Calculated properties

BaPb3, (0001)-oriented slab, about 14 Å thick
functional: DFT-HSE06
electronic density of states near the Fermi level (within about 0.2 eV): 0.356 states/eV per atom

tetragonal Ru2CuAl3 (P4/mmm), (101)-oriented surface, 11.4 Å film
functional: SOGGA
electronic density of states near the Fermi level (within about 0.2 eV): 0.456 states/eV per atom

TiPd, (100)-oriented slab, about 11 Å thick, with Pt for the outermost Pd
functional: DFT-PBEsol
electronic density of states near the Fermi level (within about 0.2 eV): 1.170 states/eV per atom

trigonal SrLa2 (P-3m1), (10-10)-oriented surface, 13.1 Å film
functional: DFT-r2SCAN
electronic density of states near the Fermi level (within about 0.2 eV): 1.623 states/eV per atom

Rh3Si (I4/mcm), (101) surface, 4.3 Å film
functional: DFT-r2SCAN
electronic density of states near the Fermi level (within about 0.2 eV): 1.256 states/eV per atom

La3Pd6Zn2Al, (10-10)-oriented slab, about 10 Å thick (on the ordered crystal's own axes)
functional: AM05
electronic density of states near the Fermi level (within about 0.2 eV): 0.561 states/eV per atom

MgVCo2 (P4/mmm), (110) surface, 8.1 Å film
functional: DFT-PBEsol
electronic density of states near the Fermi level (within about 0.2 eV): 0.795 states/eV per atom
spin polarization P close to the Fermi level: 7.30 %
maximum local spin moment: 0.190 μ_B

Sr2Sb2Te, (101)-oriented slab, about 12 Å thick (on the ordered crystal's own axes)
functional: DFT (LDA)
electronic density of states near the Fermi level (within about 0.2 eV): 0.121 states/eV per atom

RuPt4Pd3 (I4/mmm), (100) surface, 5.8 Å film
functional: DFT-HSE06
electronic density of states near the Fermi level (within about 0.2 eV): 0.985 states/eV per atom

tetragonal tetraberyllium boride (P4/nmm), (100)-oriented surface, 6.7 Å film
functional: rev-vdW-DF2
electronic density of states near the Fermi level (within about 0.2 eV): 0.188 states/eV per atom

IrRhZn4Si2 (P-6m2), (11-20) surface, 6.0 Å film
functional: HISS
remark: doubtful
electronic density of states near the Fermi level (within about 0.2 eV): 0.335 states/eV per atom

tetragonal calcium copper oxychloride (I4/mmm), (100)-oriented surface, 7.6 Å film
functional: DFT-r2SCAN
electronic density of states near the Fermi level (within about 0.2 eV): 0.258 states/eV per atom

orthorhombic Ni5Sn (Cmmm), (100)-oriented surface, 3.7 Å film
functional: DFT-r2SCAN
electronic density of states near the Fermi level (within about 0.2 eV): 1.083 states/eV per atom
spin polarization P close to the Fermi level: -55.07 %
maximum local spin moment: 0.694 μ_B

tetragonal Hf4MnRh3 (P4/mmm), (110)-oriented surface, 11.4 Å film
functional: DFT-PBEsol
electronic density of states near the Fermi level (within about 0.2 eV): 0.728 states/eV per atom

BaAgCuSb2 (P4/nmm), (100) surface, 9.4 Å film
functional: DFT-PBEsol
electronic density of states near the Fermi level (within about 0.2 eV): 0.426 states/eV per atom

orthorhombic PrGeSi (Imma)
functional: HISS
electronic density of states near the Fermi level (within about 0.2 eV): 0.328 states/eV per atom
spin polarization P close to the Fermi level: 4.53 %
maximum local spin moment: 1.993 μ_B